crystal & symmetry & case & theory & result \\
\hline
orthorhombic Sc$_{3}$Te$_{4}$ & Pbam & neutral $\mathrm{V_{Te}}$ center (4-fold site), periodic cell with 28 atoms & GGA-PBEsol & average DOS within approximately ±0.4 eV of the Fermi level 0.551 states/eV per atom \\
orthorhombic Cd$_{2}$MgO$_{4}$Sn & Amm2 & - & r2SCAN+D3(BJ) & cell parameter a 3.710 Å; length of lattice vector b 6.885 Å; lattice constant c 9.254 Å \\
tetragonal Co$_{4}$Ir$_{2}$NiRh & P4/mmm & neutral $\mathrm{Co_{Ni}}$ center, pure-element reservoirs, 32-atom supercell & PET-OMat-S (machine-learned potential) & E$_{form}$ 0.04 eV \\
V7Al & R-3m & Si substituting for Al, 1 in 4 & r2SCAN+D3(BJ) & average DOS within approximately ±0.4 eV of the Fermi level 1.242 states/eV per atom \\